First-principles data

Crystal & Symmetry & Method & Remark & Result \\
\hline
Zn2VN3 & Cmc21 & r²SCAN+rVV10 & no self-trapped carrier was found & self-trapping energy for holes 0.00 eV \\
Mg2ZnS3 & No. 36 & r²SCAN+rVV10 & no self-trapped carrier was found & self-trapping energy for holes 0.00 eV \\
Sr2Ge & No. 62 & r²SCAN & no self-trapped carrier was found & self-trapping energy for holes 0.00 eV \\
BeZnSi2As4 & No. 82 & r²SCAN & no self-trapped carrier was found & self-trapping energy for holes 0.00 eV \\
Y3BiS6 & No. 11 & r²SCAN & - & self-trapping energy for holes 0.029 eV; hole polaron level above the VBM 0.63 eV \\
MgP2 & No. 33 & r²SCAN & no self-trapped carrier was found & self-trapping energy for holes 0.00 eV \\
ordered Cd0.5Zn0.5Se & No. 115 & r²SCAN+rVV10 & no self-trapped carrier was found & self-trapping energy for holes 0.00 eV \\
Al2BiP & No. 122 & r²SCAN & no self-trapped carrier was found & self-trapping energy for holes 0.00 eV \\